First-principles data

Crystal; System; Theory; Remark; Initial-state Al 2p binding-energy shift caused by the defect (one atom 1.5 Å from the defect's centre) [eV]; Initial-state Al 2p binding-energy shift caused by the defect (one atom 1.7 Å from the defect's centre) [eV]; Initial-state O 1s binding-energy shift caused by the defect (one atom 2.2 Å from the defect's centre, the lower in value of 2 sorts there) [eV]; Initial-state O 1s binding-energy shift caused by the defect (one atom 2.2 Å from the defect's centre, the higher in value of 2 sorts there) [eV]; Initial-state Al 2p binding-energy shift caused by the defect (one atom 2.4 Å from the defect's centre) [eV]; Initial-state O 1s binding-energy shift caused by the defect (one atom 2.7 Å from the defect's centre) [eV]
amorphous SiO2 with an amorphous Al2O3 overlayer; "O vacancy (charge 0; 2.6 Å into the amorphous Al2O3 from the interface; nearest its centre are Al at 1.5 Å, Al at 1.7 Å and O at 2.2 Å) in a stack"; PBEsol on HSE06 geometries; "atoms' shifts narrowly missed their lab check; one small model of the interface"; -0.27; -0.13; 0.24; 0.49; -0.08; -0.30